| crystal | case | functional | remark | (0/-2) charge transition level above the VBM of InP [eV] | (-1/-2) charge transition level above the VBM of InP [eV] |
|---|---|---|---|---|---|
| In dangling bond (backed by two P and one O) with Si in place of the In near the interface of Al2O3 on In-terminated InP(001) | 0.4 Å into InP from interface 1 (cation-terminated top (001) face of InP, in contact with Al2O3) | hybrid DFT (HSE06) | one site in one model; one charge is only metastable; the defect moves or rebonds away from this site; a nearby site is lower; a lower state of another sort isn't counted; this method missed its lab check | 2.39 | 1.87 |